Calculated properties

cubic perovskite strontium ferrate(IV) (Pm-3m) was studied in r2SCAN+U, where its interband part of Im ε(ω) at a photon energy of 3 eV equals 10 and its interband part of Im ε(ω) at a photon energy of 5 eV equals 0.86.
Within r2SCAN, Ti4AsN2 (Cmcm) is found to have a reflectance at 450 nm of 50 %, a reflectance at 550 nm of 57 %, a reflectance at 633 nm of 59 % and a reflectance at 650 nm of 59 %.